PBEsol predicts that the (100) face of thorium cobalt arsenide (ThCo2As2) (P4/nmm, no. 129) (6.2 Å film) has a magnetic moment per atom of 0.1 μB/atom.
PBE gives a sheet of AlGa5Te3Se3 (remark: doubtful) a valence band maximum below the vacuum level of 5.3 eV.
PBE gives aluminum on the silicon site (AlSi) in hafnium nickel silicide (HfNiSi) (I-4m2, no. 119) (under -0.75% of biaxial strain in the (001) plane (on the ordered crystal's own axes), 1 in 8) a unit-cell parameter a of 4.059 Å, a c-axis length of 5.862 Å, a ⟨d_NN⟩ (dopant site, 4-fold coordination) of 2.532 Å and an atomic volume change ΔΩ/Ω_0 of 0.796 %.
PBE+D3(BJ) gives a two-dimensional structure of tantalum molybdenum sulfide (TaMoS4) (Cm, no. 8) (1 layer) a N(E) within ~0.2 eV of E_F of 0.445 states/eV per atom.
LDA predicts that a (111)-oriented intermetallic LaIn3 surface (Pm-3m, no. 221) (5.4 Å film) has a N(E) within ~0.2 eV of E_F of 0.544 states/eV per atom.
PBE gives strontium manganese oxide (Sr2MnO4) (I4/mmm, no. 139) (remark: not the ground state) a unit-cell parameter a of 3.836 Å, a c-axis length of 12.55 Å, a volumetric mass density of 5.289 g/cm3, an avg. NN distance r_NN of 2.100 Å and a minimum nearest-neighbour distance of 1.918 Å. In experiments on it, a = 3.79, c = 12.43 Å (K2MgF4 type).
PBEsol gives Ga5AlN6 (Cm) an average distance from N to its 4 nearest neighbors of 1.938 Å.
PBEsol gives a neutral P vacancy (next to 3 Al and 1 In) in CuPt-ordered InAlP2 (R3m) (28-atom cell) a net spin magnetisation per cell of 0.997 μ_B and a maximum site-projected spin moment of 0.042 μ_B.
PET-OMat-S (machine-learned potential) predicts that a neutral yttrium vacancy defect (VY) (site 1 of 2) in ordered YTa0.5Nb0.5O4 (P2, no. 3) (24-atom cell, from the pure elements) has an E_form of 14.2 eV.
MACE-MPA-0 (machine-learned potential) predicts that a neutral aluminum vacancy defect (VAl) (next to 3 As and 1 P) in ordered AlAs0.5P0.5 (P3m1, no. 156) (36-atom cell, from the pure elements) has an E_form of 3.8 eV.
r²SCAN gives HfIr3CoRh2As4 (Pm, no. 6) a N(E) within ~0.4 eV of E_F of 0.524 states/eV per atom.
HSE06@PBE predicts that the (100) face of zirconium oxide (ZrO2) (P42/nmc, no. 137) (9.0 Å film) has an EA of 1.4 eV. Measurements on ZrO2 (phase not stated) find an electron affinity of 2.5 eV.
PBEsol gives the (0001) surface of Li2AuP (P63/mmc) (7.8 Å film) (remark: doubtful: it includes the strain energy of another functional's geometry) a surface formation energy of 0.4 J/m2.
PBE gives ordered Ga0.4Al0.6As0.4Sb0.4P0.2 (Cm, no. 8) an average distance from Sb to its 4 nearest neighbors of 2.659 Å and an average distance from P to its 4 nearest neighbors of 2.432 Å.
PBEsol gives strontium hafnium tin oxide (Sr2HfSnO6) (I4/m, no. 87) an atomic volume of 13 Å^3/atom.
non-SCC DFTB+LJ (tight binding) predicts that a sheet of rhombohedral graphite (C) (R-3m) (4 layers) (remark: doubtful: it includes the strain energy of another functional's geometry) has a cleaving energy of 0.6 J/m2.